First-principles data

At the DFT-r2SCAN level, Sc5Y2 (C2/m) shows a stiffness coefficient c46 of 1.0 GPa.
According to DFT-r2SCAN, IrTbSi (Pnma) has a stiffness coefficient c44 of 107 GPa, a stiffness coefficient c55 of 84.0 GPa and a stiffness coefficient c66 of 90.5 GPa.
According to r2SCAN+U, BaCaCrF7 (P2/c) has a stiffness coefficient c46 of 1.7 GPa.
According to DFT-r2SCAN, Mg4LaCa (F-43m) has a stiffness coefficient c11 of 56.0 GPa, a stiffness coefficient c12 of 23.8 GPa and a stiffness coefficient c44 of 28.0 GPa.
At the DFT-r2SCAN level, thallium aluminum molybdate (P-3m1) shows a stiffness coefficient c11 of 135 GPa, a stiffness coefficient c12 of 59.8 GPa, a stiffness coefficient c13 of 19.6 GPa, a stiffness coefficient c33 of 38.2 GPa, a stiffness coefficient c44 of 22.4 GPa and a stiffness coefficient c14 of 0.2 GPa.
At the r2SCAN+rVV10 level, VP5O15 (P2_1/m) shows a stiffness coefficient c46 of -3.2 GPa.
According to r2SCAN+rVV10, GaLaBa2Se5 (P-1) has a stiffness coefficient c24 of 1.4 GPa, a stiffness coefficient c25 of -0.2 GPa, a stiffness coefficient c26 of 3.4 GPa, a stiffness coefficient c34 of 1.7 GPa, a stiffness coefficient c35 of 1.8 GPa and a stiffness coefficient c36 of 3.3 GPa.
At the DFT-r2SCAN level, Al6Sr2Ba (P6/mmm) shows a stiffness coefficient c11 of 97.6 GPa, a stiffness coefficient c12 of 29.8 GPa, a stiffness coefficient c13 of 16.4 GPa, a stiffness coefficient c33 of 63.4 GPa and a stiffness coefficient c44 of 24.1 GPa.